DFT results

Crystal  Space group  Case  Method  Remark  Result
Hf₂CN  #10  S dopant on a N site (S_N) (site 1 of 2), site fraction 1/6  PBEsol  -  substitution energy 2.30 eV
FeSi-type CoSi  -  neutral Si vacancy (V_Si), 32-site supercell  PBEsol  doubtful: the moment doesn't fit the electron count, so bands are partly filled on this k-mesh  net spin moment of the cell 2.668 μB; largest spin moment on one atom 0.237 μB
TiSnSe₄  #74  -  SevenNet-0 (machine-learned potential)  -  bulk modulus 27 GPa
beta-InSe  P63/mmc  sheet, 1 layer  HSE06@PBE  -  ionization energy 6.37 eV